DFT results

Bi7AuGe8Te20 [Cm] | HSE06 hybrid DFT | calculated electronic band gap: 0.42 eV
CrSnSbO6 [P42nm] | HSE06 hybrid DFT | calculated electronic band gap: 3.67 eV
antifluorite rubidium selenide [Fm-3m] | HSE06 hybrid DFT | calculated electronic band gap: 2.66 eV
SiSe [Cmc21] | G0W0 with spin-orbit coupling | calculated electronic band gap: 1.37 eV
Lu2UO6 [P2/c] | HSE06 hybrid DFT | calculated electronic band gap: 2.89 eV
CsSbCl4 [C2/m] | vdW-DF3-opt2 | calculated electronic band gap: 3.27 eV
Ti2InN MAX phase | HSE06 hybrid DFT | calculated electronic band gap: 0.00 eV [measured: band gap = 0 eV (Cr2AlC type, a metal, no gap)]
CdBeS2 [Pna21] | HSE06 hybrid DFT | calculated electronic band gap: 3.63 eV